Computed values

Within r2SCAN+rVV10, Cs₂TeBr₄Cl₂ in I4/mmm is found to have an average volume of cesium atoms by Bader partitioning of 37.6 Å³, an average volume of tellurium atoms by Bader partitioning of 18.5 Å³, an average volume of bromine atoms by Bader partitioning of 37.2 Å³ and an average volume of chlorine atoms by Bader partitioning of 32.7 Å³.

YNiNpO₆ in P3̄1c was studied in r2SCAN+U, where its average volume of yttrium atoms by Bader partitioning equals 12.8 Å³, its average volume of nickel atoms by Bader partitioning equals 8.7 Å³, its average volume of neptunium atoms by Bader partitioning equals 13.0 Å³ and its average volume of oxygen atoms by Bader partitioning equals 13.9 Å³.

Ba2CaPd9 in R-3m was studied in r²SCAN, where its average volume of barium atoms by Bader partitioning equals 22.8 Å³, its average volume of calcium atoms by Bader partitioning equals 14.4 Å³ and its average volume of palladium atoms by Bader partitioning equals 19.7 Å³.

Within r2SCAN+U, AgCu₂F₆ in P2₁/c is found to have an average volume of silver atoms by Bader partitioning of 15.2 Å³, an average volume of copper atoms by Bader partitioning of 9.4 Å³ and an average volume of fluorine atoms by Bader partitioning of 13.2 Å³.

CuCoF4 in I4/mcm was studied in r2SCAN+U, where its average volume of copper atoms by Bader partitioning equals 9.2 Å³, its average volume of cobalt atoms by Bader partitioning equals 9.2 Å³ and its average volume of fluorine atoms by Bader partitioning equals 11.2 Å³.

Within r²SCAN, Na3Fe2S4 in Pnma is found to have an average volume of sodium atoms by Bader partitioning of 9.8 Å³, an average volume of iron atoms by Bader partitioning of 12.0 Å³ and an average volume of sulfur atoms by Bader partitioning of 33.3 Å³.

Within r2SCAN+rVV10, Ca₅Si₂As₂ in Cmce is found to have an average volume of calcium atoms by Bader partitioning of 14.9 Å³, an average volume of silicon atoms by Bader partitioning of 36.2 Å³ and an average volume of arsenic atoms by Bader partitioning of 41.5 Å³.

Y₂CuZn₇ in P4̄m2 was studied in r²SCAN, where its average volume of yttrium atoms by Bader partitioning equals 16.5 Å³, its average volume of copper atoms by Bader partitioning equals 17.0 Å³ and its average volume of zinc atoms by Bader partitioning equals 17.8 Å³.

TiMo₃ in P2₁/m was studied in r²SCAN, where its average volume of titanium atoms by Bader partitioning equals 10.1 Å³ and its average volume of molybdenum atoms by Bader partitioning equals 17.5 Å³.

Y₃Zn₈In in R3m was studied in r²SCAN, where its average volume of yttrium atoms by Bader partitioning equals 16.7 Å³, its average volume of zinc atoms by Bader partitioning equals 18.6 Å³ and its average volume of indium atoms by Bader partitioning equals 24.1 Å³.

Within r²SCAN, LaRh₄Sn₆ in I4̄2m is found to have an average volume of lanthanum atoms by Bader partitioning of 22.4 Å³, an average volume of rhodium atoms by Bader partitioning of 20.1 Å³ and an average volume of tin atoms by Bader partitioning of 22.4 Å³.

Within r²SCAN, CaAu₂Si in Cmcm is found to have an average volume of calcium atoms by Bader partitioning of 13.1 Å³, an average volume of gold atoms by Bader partitioning of 24.6 Å³ and an average volume of silicon atoms by Bader partitioning of 15.1 Å³.

RaCoAm₂S₅ in I4/mcm was studied in r²SCAN, where its average volume of radium atoms by Bader partitioning equals 28.3 Å³, its average volume of cobalt atoms by Bader partitioning equals 12.4 Å³, its average volume of americium atoms by Bader partitioning equals 19.6 Å³ and its average volume of sulfur atoms by Bader partitioning equals 25.5 Å³.

PbBiMnO₆ in P3̄1c was studied in r²SCAN, where its average volume of lead atoms by Bader partitioning equals 17.7 Å³, its average volume of bismuth atoms by Bader partitioning equals 13.0 Å³, its average volume of manganese atoms by Bader partitioning equals 6.7 Å³ and its average volume of oxygen atoms by Bader partitioning equals 13.3 Å³.

Sc₃Fe₂Zn in P4/mmm was studied in r²SCAN, where its average volume of scandium atoms by Bader partitioning equals 11.9 Å³, its average volume of iron atoms by Bader partitioning equals 22.3 Å³ and its average volume of zinc atoms by Bader partitioning equals 24.9 Å³.

Within r²SCAN, ZrTa₃C₄ in Pm3̄m is found to have an average volume of zirconium atoms by Bader partitioning of 10.4 Å³, an average volume of tantalum atoms by Bader partitioning of 11.1 Å³ and an average volume of carbon atoms by Bader partitioning of 12.1 Å³.